Calculated properties

| Formula | Space group | System | Method | Remark | Result |
|---|---|---|---|---|---|
| amorphous indium-zinc oxide (1:5 In:Zn) | - | O atom (neighbours Zn at 1.97 Å (which has 4 O), Zn at 1.99 Å (4 O), Zn at 2.01 Å (4 O), Zn at 2.03 Å (4 O)), defect-free, quenched sample 3, 1 eV broadening, energy scale calibrated to ZnO's measured peak | LAK with a full core hole on r²SCAN geometries | such values missed their lab check; a learned potential made the glass | oxygen K-edge photoabsorption onset (defined by σ reaching 0.25 Mb) 532.10 eV; spectral centroid Ec of the oxygen K-edge absorption in the range 528 to 548 eV 538.46 eV; energy of the 1st of 2 peaks in the oxygen K-edge X-ray absorption spectrum 534.5 eV; photon energy of O K-edge absorption peak 2 of 2 537.8 eV |
| baddeleyite-type hafnia | - | Ti-N pair (Ti_Hf–N_i), net spin 0 μB at charge -1 and 1 μB at charge -2, in a metastable form at charge -1 | r²SCAN | one charge is never the lowest (negative U); such values missed their lab check | Franck–Condon shift dFC in charge state -1, from the geometry of charge state -2 0.84 eV; Huang–Rhys factor S for relaxation in charge state -1 from the geometry of charge state -2 16; effective mode energy in charge state -1, one-dimensional -1/-2 configuration coordinate 45 meV; Franck–Condon shift dFC in charge state -2, from the geometry of charge state -1 0.84 eV; Huang–Rhys factor S for relaxation in charge state -2 from the geometry of charge state -1 16; effective mode energy in charge state -2, one-dimensional -1/-2 configuration coordinate 43 meV |
| Si(111) slab with H atoms on the remaining surface sites | - | band of the bend of SiH bonded to three Si (4 modes per cell) beside the reacting site before the step B2H6(g) → BH3* + BH3(g) (at two neighbouring top atoms (bare Si and bare Si)), 1.2 nm² cell | PBEsol | - | intensity-weighted harmonic frequency ΣI_iω_i/ΣI_i 590 cm^-1 |
| pristine InP(110) | - | reaction PH2C(CH3)3(g) → PHC(CH3)3* + H* (dissociative adsorption; PHC(CH3)3 goes to the In atom and H to the P atom) at two top atoms that face each other across a trough (bare In and bare P), 1.47 nm² cell | r²SCAN+rVV10 | not checked against measurements | reactant Ead (negative for exothermic adsorption) -1.17 eV; reaction energy ΔE (separated reactants → product) -0.61 eV |
| Ir(cyclo[C(CH2CH2)CHCHCHCH])(cod)* → Ir(cod)* + cyclo[C(CH2CH2)CHCHCHCH]* on Ir(100) | - | cod: 1,5-cyclooctadiene | harmonic transition-state theory on rev-vdW-DF2 | this method missed its lab check on barriers; close to its periodic image, so may depend on the cell's size; the barrier may be far too high, as the path may not begin at the reactant's lowest pose; no saddle, as the path falls straight to the products | common logarithm of the rate constant of the back reaction in s⁻¹ per site, at 300 °C and unit coverages -2.4 |
| wurtzite beryllia | P63mc, hexagonal | diffusion of O-site N via O vacancies, path: the lowest for long-range travel within one plane, charge -1 | PBEsol | not checked against measurements | activation energy for migration 4.74 eV |
| near-interface arsenic vacancy in the Al2O3/Ga-terminated GaAs(001) stack | - | 1.7 Å into the GaAs from interface 1, the upper cation-terminated (001) face of GaAs against Al2O3, at a site bonded to 4 Ga | r²SCAN | one site in one model; the defect moves or rebonds away from this site; includes a wider rearrangement of the stack; not converged with the cell's size; the same calculation in HSE06 missed its lab check | Et − Ev (-1/-3), GaAs 0.77 eV |
| gaseous W(CO)4(NCMe) | - | name: (acetonitrile)tetracarbonyltungsten | binary-encounter-Bethe (BEB) theory on Hartree-Fock orbitals with an ωB97M-V threshold | not checked against measurements | total electron ionization cross section at 8 eV 0.0528 Å²; total electron ionization cross section at 10 eV 0.759 Å²; total electron ionization cross section at 12 eV 1.75 Å²; total electron ionization cross section at 15 eV 3.14 Å²; total electron ionization cross section at 20 eV 6.26 Å²; total electron ionization cross section at 30 eV 12.7 Å² |
| bare Co(0001) | - | band of the Mo-Cl stretch of Cl bonded to Mo (one mode per cell) at the reacting site after the step MoO2Cl2 → MoO2Cl* + Cl*, 0.8 nm² cell | rev-vdW-DF2 | such values missed their lab check in r2SCAN+rVV10; the product may have lower forms | harmonic vibrational wavenumber ν̃ 397 cm^-1 |
| reaction Rh(MeCp)(chd)* → Rh(chd)* + (MeCp)* on Rh(100) | - | chd: 1,3-cyclohexadiene | harmonic transition-state theory on r²SCAN+rVV10//rev-vdW-DF2 | the same calculation in rev-vdW-DF2 missed its lab check on barriers; an adsorbed state has a lower form, perhaps behind a barrier; the path may rise further; only an estimate, as no saddle converged | log10 k_fwd (s⁻¹) at 200 °C 9.7; log10 k_fwd (s⁻¹) at 300 °C 10.1; log10 k_fwd (s⁻¹) at 400 °C 10.4 |
| a Si vacancy with added 4 H near the interface of pseudomorphic Si0.75Ge0.25 on Si(001) | - | 3.4 Å into the Si0.75Ge0.25 from interface 1 | HSE06 | one site in one model; a nearby site is lower; a lower state of another sort isn't counted; not checked against measurements | −ΔE for the capture of 4 free H atoms, with q = 0 before and after capture 11.84 eV; binding energy relative to 4 atomic H (positive if bound), EF = 0 at the Si0.75Ge0.25 VBM 11.84 eV |
| amorphous indium-gallium oxide (1:1 In:Ga) | - | O atom (of those within 4 Å) whose 1s level changes most at an O vacancy (charge +2) | r²SCAN | such values missed their lab check; a learned potential made the glass; some sites aren't minima in HSE06; some sites include a lasting rearrangement of the glass | site-averaged ¹⁷O quadrupolar coupling magnitude abs(C_Q) over 3 sites bonded to 3 In 4.78 MHz; mean magnitude of the ¹⁷O quadrupolar coupling constant C_Q over the 9 sites coordinated by 3 In and 1 Ga 2.70 MHz; site-averaged ¹⁷O quadrupolar coupling magnitude abs(C_Q) over 3 sites bonded to 4 In 2.21 MHz; mean magnitude of the ¹⁷O quadrupolar coupling constant C_Q over the 9 sites coordinated by 1 In and 2 Ga 4.53 MHz |
| Cu(dmap)2 adsorbed on Al-terminated θ-CuAl2(001) precovered with 5.5 C2H5 per nm² | - | 1.83 nm² cell, dmap: 1-dimethylamino-2-propoxide | RPBE//rev-vdW-DF2 | the same calculation in rev-vdW-DF2 missed its lab check on clean surfaces; the surface itself rearranges; the layer rearranges into a higher form than its reference, and a lower one may exist; an adsorbed state may be short-lived; it may split as it lands | Ead (negative = bound) 3.01 eV |
| zincblende gallium(III) arsenide | F-43m, cubic | Si-vacancy pair (SiAs–VAs), net spin 0 μB at charge +2 and 1 μB at charge +1 | DD-r²SCAN + one-dimensional multiphonon theory with HSE06 coupling | one charge is never the lowest (negative U); such values missed their lab check badly, and real capture can be far faster | direct multiphonon-emission cross section for valence-band hole capture at room temperature, q = +1 2.1e-16 cm² |
| magnesia | Fm-3m, cubic | Ti-vacancy pair (TiMg–VMg), charge +1, spin 1/2, about Cs symmetry, nucleus: O with 6 Mg at 2.08 to 2.14 Å, 2.94 Å from the atom with the most spin, mean of 2 alike | r²SCAN on HSE06 geometries | HSE06, which gave the structure, may spread the hole too far | ¹⁷O CQ -0.73 MHz; net unpaired spin inside the atomic Voronoi polyhedron 0.034 electrons |
| glassy Ga2O3 | - | Ga atom (neighbours O at 1.81, 1.82 and 1.83 Å; H at 1.68 Å; nearest metal Ga at 2.96 Å; 1.68 Å from the defect) at an O vacancy holding one H (charge +1; as H on metal; the missing O was bonded to 3 Ga; nearest metals Ga at 1.9 Å, Ga at 1.9 Å, Ga at 2.2 Å, Ga at 3.2 Å and Ga at 3.4 Å) | HSE06 on r²SCAN geometries | such values missed their lab check; a learned potential made the glass | ⁷¹Ga C_Q 20.6 MHz; quadrupole asymmetry parameter η 0.55 |
| BN | F-43m | Cu on B's site, charge +1, spin 3/2, about Td symmetry, nucleus: B with 4 N at 1.56 to 1.57 Å, 3.62 Å from the atom with the most spin, mean of 6 alike | HSE06 | in a test radical the isotropic part was over 25% off the all-electron value | ¹¹B Fermi contact term A_iso -0.33 MHz; ¹¹B anisotropic hyperfine constant b (A∥ = a + 2b) 0.37 MHz |
| wurtzite gallium(III) nitride | P63mc, hexagonal | Ca-P pair (CaGa–PN), charge 0, spin 1/2, about C3v symmetry, nucleus: N with 4 Ga at 1.95 to 1.97 Å, 3.13 Å from the atom with the most spin, mean of 3 alike | HSE06 | - | isotropic hyperfine parameter A_iso of ¹⁴N 7.56 MHz; ¹⁴N dipolar HFCC A_dip (A∥ = A_iso + 2A_dip) 3.27 MHz; ¹⁴N quadrupole coupling constant e²qQ/h 0.44 MHz; η 0.09; net unpaired spin inside the atomic Voronoi polyhedron 0.060 electrons; spin-up minus spin-down s occupation in the atom's PAW sphere 0.003 electrons |
| gaseous CoF(tmeda) | - | name: fluoro(tetramethylethylenediamine)cobalt | ωB97M-V//ωB97X-D3(BJ) | not checked against measurements | adiabatic ionization energy 5.29 eV |
| the reaction SiH3Cl* → SiH3* + Cl* on Si-terminated CoSi2(111) precovered with 1.3 iPr-amd per nm² | - | 1.49 nm² cell, iPr-amd: N,N'-diisopropylacetamidinate | optB88-vdW//rev-vdW-DF2 | the same calculation in rev-vdW-DF2 missed its lab check on clean surfaces' barriers | activation energy (Ea) relative to the adsorbed reactant state 0.92 eV; reverse Ea relative to isolated adsorbed products 1.48 eV; TS energy vs. gas-phase reactant 0.43 eV |
| hafnon (hafnium orthosilicate) | - | Sb substituting for Hf (SbHf), charge -2, spin 1/2, about D2d symmetry, nucleus: Hf with 8 O at 2.03 to 2.39 Å, 3.64 Å from the atom with the most spin, mean of 4 alike | DD-PBE0 on HSE06 geometries | this charge is never the stable one; the isotropic part lacks core polarization | isotropic hyperfine coupling constant of ¹⁷⁷Hf -4.09 MHz; ¹⁷⁷Hf anisotropic hyperfine parameter b (A∥ = a + 2b) -0.63 MHz |
| (Mg, Sn) co-doped layered hexagonal GaN with 4.17% Mg and 4.17% Sn on the cation sites, layers held flat | - | stress-free, one quasi-random Ga44Mg2Sn2N48 cell | HSE06 on r²SCAN+rVV10 geometries | this method missed its lab check | theoretical band gap Eg (counting any defect levels) 2.51 eV |
| gas-phase silylation reaction SiBr4 + SiHCl3 → SiBr3SiCl3 + HBr | - | - | ωB97M-V//ωB97X-D3(BJ) | not checked against measurements | ΔH_rxn at 298 K 79.8 kJ/mol; reaction Gibbs free energy (T = 100 °C, p = 1 bar) 84.9 kJ/mol; reaction Gibbs free energy (T = 200 °C, p = 1 bar) 87.3 kJ/mol; reaction Gibbs free energy (T = 300 °C, p = 1 bar) 89.7 kJ/mol; reaction Gibbs free energy (T = 400 °C, p = 1 bar) 92.2 kJ/mol |
| InGaZnO4 (amorphous, low density, 5.53 g/cm³) | - | O atom (neighbours Ga at 1.81 Å (which has 5 O), Zn at 1.92 Å (4 O), Zn at 1.93 Å (4 O); 3.36 Å from the defect) at an O vacancy (charge 0; the missing O was bonded to 2 In and 1 Ga; nearest metals Ga at 1.2 Å, In at 1.8 Å, In at 2.6 Å, Ga at 3.3 Å and Zn at 3.6 Å), 1 eV broadening, energy scale calibrated to ZnO's measured peak | r²SCAN with a full core hole | not checked against measurements; a learned potential made the glass | O K-edge XANES peak height (absolute cross section, peak 1 of 2) 1.06 Mb; peak absorption cross section at the oxygen K edge (2nd peak out of 2) 1.04 Mb |